DFT results

We ran HSEsol on Cu2Ga2SeTe3 (C2, #5) and found that its net magnetic moment is 0.00 μB per atom. We ran B3LYP on AgAu31S16 (R-3m, #166) and found that its calculated band gap is 3.17 eV. When Bi2CaTe4 (R-3m, #166) is calculated with G0W0 from r²SCAN (with r²SCAN's spin-orbit coupling added), the calculated least direct gap by G0W0 with spin-orbit coupling is 0.59 eV and the calculated excess of the least direct gap over the band gap by G0W0 with spin-orbit coupling is 0.00 eV. When TiZn2Ge (P4/mmm) is calculated with DFT (PBEsol), the net magnetic moment is 0.00 μB per atom. We ran DFT (PBEsol) on a (010)-oriented surface of Si5V6 (Ibam, #72) and found that its work function is 4.52 eV. We ran r2SCAN meta-GGA on a neutral Co vacancy defect (v_Co) in Co6GeMn5 (P-3m1, #164) (Co-rich) and found that its formation energy is 1.50 eV. We ran r²SCAN+rVV10 on Cd4S2SeTe (I-4, #82) and found that its density is 5.34 g/cm³, its energy above competing phases is 16 meV/atom and its cohesive energy is 2.77 eV/atom. We ran r2SCAN meta-GGA on Tm2NpO6 (P42/mnm) and found that its elongation of the equilibrium shape is 1.25, its flatness of the equilibrium shape is 1, its share of the equilibrium shape on its main form of face is 35 %, its mean surface energy of the equilibrium shape is 1.20 J/m², its formation energy of a 5 nm particle is -3.486 eV per atom and its sphericity of the equilibrium shape is 0.94.